Crystal & Space group & Case & Functional & Remark & Surface energy [J/m²] & measured \\
\hline
In (indium) & I$\bar{4}$3d, No. 220 & (0 0 1) facet, 7.3 Å thin film & PET-OMat-S (machine-learned potential) & - & 0.33 & In (I4/mmm): mean surface energy = 0.674 J/m² (high temperature, near melting point) \\
(1 0 0) WMo$_{3}$ surface & C2/m, No. 12 & 8.9 Å thin film & MACE-MPA-0 (machine-learned potential) & - & 2.90 & - \\
(1 1 0) chalcopyrite CuTlSe$_{2}$ surface & - & 8.3 Å thin film & PBE+D3(BJ) & doubtful: it includes the strain energy of another functional's geometry & 0.50 & - \\
AuCuIn4 & I422 & (100) surface, 10.2 Å film & GGA-PBEsol & - & 0.75 & - \\
(11$\bar{2}$0) MgZn$_{3}$O$_{4}$ surface & P3m1, No. 156 & 4.9 Å thin film & vdW-DF-C09 & doubtful: it includes the strain energy of another functional's geometry & 1.53 & - \\
RhB & P63/mmc & (10-10) surface, 8.7 Å film & GGA-PBE & doubtful: it includes the strain energy of another functional's geometry & 2.36 & - \\
(11$\bar{2}$0) TiCu surface & P$\bar{6}$m2, No. 187 & 8.1 Å thin film & PET-MAD-S 1.6 (machine-learned potential) & - & 1.69 & - \\
RhCo4 & I4/m & (110) surface, 7.9 Å film & PET-OMat-S (machine-learned potential) & - & 2.54 & - \\
(1 1 1) CaF2-type cobalt disilicide surface & - & 12.3 Å thin film & PET-OMat-S (machine-learned potential) & - & 1.28 & - \\
(0 1 0) W$_{3}$Ge$_{2}$Si$_{4}$ surface & C2/m, No. 12 & 9.1 Å thin film & GGA-PBE & doubtful: it includes the strain energy of another functional's geometry & 2.07 & - \\
(0 0 1) B19 MoIr surface & Pmma, No. 51 & 4.8 Å thin film & PET-OMAD-S (machine-learned potential) & - & 2.61 & - \\
KAlF4 & I-4m2 & (100) surface, 14.6 Å film & GGA-PBE & - & 0.17 & - \\
C40 CrSi2 & P6222 & (0001) surface, 10.5 Å film & LAK & doubtful: it includes the strain energy of another functional's geometry & 1.92 & - \\
HfSiTe (hafnium silicon telluride) & P4/nmm, No. 129 & (1 0 0) facet, 5.5 Å thin film & r²SCAN & doubtful: it includes the strain energy of another functional's geometry & 1.58 & - \\
(11$\bar{2}$0) AlBNP surface & P3m1, No. 156 & 6.3 Å thin film & MS2 & doubtful: it includes the strain energy of another functional's geometry & 1.42 & - \\
(0 1 0) InSc$_{2}$BN$_{4}$ surface & Cm, No. 8 & 3.4 Å thin film & PET-OMat-S (machine-learned potential) & doubtful: the cells may differ in a second way, such as a distortion that only some of them made, so their differences needn't come from the stated change & 0.49 & - \\
MgHgSeTe & R3m & (11-20) surface, 6.7 Å film & GGA-PBEsol & - & 0.30 & - \\
(0 0 1) rock salt titanium nitride surface & - & 10.6 Å thin film & rev-vdW-DF2 & doubtful: it includes the strain energy of another functional's geometry & 1.69 & - \\
(1 0 0) WMoSi$_{4}$ surface & C2/m, No. 12 & 7.8 Å thin film & GGA-PBE & doubtful: it includes the strain energy of another functional's geometry & 2.38 & - \\
CoZnTe2 & R3m & (11-20) surface, 6.2 Å film & GGA-PBEsol & - & 0.38 & - \\
IrCoSi4 & R-3m & (11-20) surface, 3.9 Å film & GGA-PBEsol & - & 1.67 & - \\
(11$\bar{2}$0) In$_{3}$PAs$_{2}$ surface & P3m1, No. 156 & 8.5 Å thin film & PET-OMAD-S (machine-learned potential) & - & 0.56 & - \\
(0 0 1) wolframite-type scandium niobate surface & P2/c, No. 13 & 10.1 Å thin film & r²SCAN+rVV10 & doubtful: it includes the strain energy of another functional's geometry & 1.61 & - \\
(1 0 0) BaCdSbF surface & P4/nmm, No. 129 & 7.0 Å thin film & r²SCAN+D3(BJ) & doubtful: it includes the strain energy of another functional's geometry & 0.71 & - \\
Sc2PtZn & Fm-3m & (110) surface, 9.3 Å film & PET-OMAD-S (machine-learned potential) & - & 1.24 & - \\
(1 1 0) Hf$_{2}$PtCu surface & P4/mmm, No. 123 & 7.0 Å thin film & optB88-vdW & doubtful: it includes the strain energy of another functional's geometry & 1.84 & - \\
low quartz (silica) & - & (0001) facet, 7.3 Å thin film & PBEsol+D3(BJ) & doubtful: it includes the strain energy of another functional's geometry & 2.44 & SiO2 (quartz, P3121): mean surface energy = 0.78 J/m² (powder) \\
(1 0 0) HfTiN surface & Pmn2$_{1}$, No. 31 & 4.7 Å thin film & BLYP & doubtful: it includes the strain energy of another functional's geometry & 2.00 & - \\
(0 1 0) TiGeO$_{4}$ surface & Cmmm, No. 65 & 13.0 Å thin film & MACE-MPA-0 (machine-learned potential) & - & 0.71 & - \\
MgZnO2 & Pmn21 & (100) surface, 8.2 Å film & SevenNet-l3i5 (machine-learned potential) & - & 1.10 & - \\
Ta$_{2}$B (ditantalum boride) & Pbcn, No. 60 & (0 0 1) facet, 8.4 Å thin film & PET-OMat-S (machine-learned potential) & - & 2.97 & - \\
(1 1 0) MnAuZn$_{2}$ surface & P4/mmm, No. 123 & 3.9 Å thin film & DFT-LDA & doubtful: it includes the strain energy of another functional's geometry & 1.93 & - \\